Simulation summary

PBEsol on HSE06 geometries run on GaN, N_i–Al_Ga center, charge +2, spin 1/2, about C1 symmetry, nucleus: Ga with 4 N at 1.89 to 2.06 Å, 2.84 Å from the atom with the most spin finished: ⁶⁹Ga quadrupole coupling constant = 61.9 MHz, net spin within the atom's Voronoi cell = 0.044 electrons